First-principles data

According to r2SCAN+D3(BJ), AlB7Sb8 [Pmm2] has a volume of 24.2 Å³ per atom. According to GFN1-xTB (tight binding), Al3PAs2 [P3m1] (+0.5% biaxial strain in the (11-20) plane) has a volume of 21.6 Å³ per atom.